AuSbO2 [R-3m, #166] by AM05 => elastic stiffness c44 7.29 GPa, VRH Poisson's ratio 0.425, longitudinal wave velocity of the polycrystalline aggregate 3.867 km/s, polycrystalline transverse sound velocity 1.394 km/s, Debye temperature Θ_D from the average sound velocity 181.6 K